Simulation summary

| compound | symmetry | system | theory | remark | surface energy per unit area [J/m^2] | measured |
|---|---|---|---|---|---|---|
| delta′-NNb | P6₃/mmc | (10-10) surface plane, 5.2 Å film | PBE | - | 2.12 | - |
| AuCd | P-6m2 | (11-20) surface plane, 9.1 Å film | PBEsol | - | 0.82 | - |
| O₆SnSr₂Ti | I4/m | (100) surface plane, 11.2 Å film | PBEsol | - | 1.13 | - |
| CuAl | P4/mmm | (110) surface, 4.1 Å film | PET-OMat-S (machine-learned potential) | - | 1.19 | - |
| CoCuAl2 | P4/mmm | (110) surface, 8.0 Å film | PW91 | doubtful: it includes the strain energy of another functional's geometry | 1.52 | - |
| Mo₂OP₂ | R-3m | (0001) surface plane, 6.2 Å film | PBE | doubtful: it includes the strain energy of another functional's geometry | 0.80 | - |
| stishovite (SiO2) | P42/mnm | (100) surface, 14.7 Å film | LAK | doubtful: it includes the strain energy of another functional's geometry | 1.31 | SiO2 (phase not stated): mean surface energy = 0.307 J/m² (silica) |
| CuNi | Pm-3m | (110) surface plane, 8.0 Å film | MACE-MPA-0 (machine-learned potential) | - | 1.54 | - |
| SeTe₅ | C2 | (100) surface plane, 5.8 Å film | LDA | doubtful: it includes the strain energy of another functional's geometry | 0.50 | - |
| ordered Cs₀.₅Rb₀.₅H | R-3m | (11-20) surface plane, 11.0 Å film | PBE+D3(BJ) | - | 0.34 | - |
| rock salt AsY | Fm-3m | (001) surface plane, 5.7 Å film | WC | doubtful: it includes the strain energy of another functional's geometry | 0.80 | - |
| 4H-Au | P6₃/mmc | (0001) surface plane, 7.2 Å film | PBE | - | 0.71 | Au (Fm-3m): mean surface energy = 1.4 J/m² (solid-vapor) |